When N replacing O near the interface of an amorphous SiO2 layer on amorphous InGaZnO4 (5.5 Å deep in the a-SiO2 layer measured from interface 1, bonded to 2 Si) is calculated with HSE06 (remark: one site in one model; this method missed its lab check), the isotropic 14N hyperfine splitting constant of the atom bearing the most spin density, in the +2 charge state is 40.1 MHz.
When N on O's site near the interface of Al2O3 on Al0.25Ga0.75N(0001) (4.5 Å into the amorphous Al2O3 from interface 2, the N face, (000-1), of Al0.25Ga0.75N against Al2O3, at a site bonded to 3 Al) is calculated with HSE06 (remark: one site in one model; this method missed its lab check), the isotropic 14N hyperfine splitting constant of the atom bearing the most spin density, in the 0 charge state is 27.3 MHz.
When an O vacancy plus N close to the interface between orthorhombic-phase HfO2(100) and amorphous SiO2 (0.7 Å beyond interface 1, inside orthorhombic HfO2) is calculated with HSE06 (remark: one site in one model; this method missed its lab check), the isotropic 14N hyperfine splitting constant of the atom bearing the most spin density, in the 0 charge state is 21.8 MHz.
We ran HSE06 on a near-interface V_Ga-H defect in an Al2O3/GaN(0001) stack (in the GaN, 0.8 Å away from interface 1 with Al2O3, gallium face (0001)) (remark: one site in one model; this method missed its lab check) and found that its isotropic 14N hyperfine splitting constant of the atom bearing the most spin density, in the +1 charge state is 36.6 MHz.